Task: estimate the PBEsol result for Ga4AlP2Bi3 in Cm, #8.
Answer: electronic DOS in a window of about ±0.4 eV centered on the Fermi energy 0.078 states/eV per atom and maximum phonon frequency at Γ (simulation cell) 394.9 cm^-1

Q: What does r2SCAN give for ordered Ba2Mg0.5Zn1.5Al in Cm, #8?
A: The electronic DOS in a window of about ±0.4 eV centered on the Fermi energy is 0.633 states/eV per atom, the maximum phonon frequency at Γ (simulation cell) is 295.7 cm^-1 and the mixing energy relative to Ba2Zn2Al and Ba2Mg2Al in the Immm structure is 6.133 meV atom⁻¹.